We ran r2SCAN+rVV10 on monoclinic Pt2Bi3Te in P2_1 and found that its electrons per atom (filled shells, Pt 5d) is 9.0, its band centre from the Fermi level (filled shells, Pt 5d) is -3.74 eV, its electrons per atom (filled shells, Bi 6s) is 1.8, its band centre from the Fermi level (filled shells, Bi 6s) is -11.19 eV, its electrons per atom (filled shells, Bi 6p) is 3.1 and its band centre from the Fermi level (filled shells, Bi 6p) is -3.36 eV.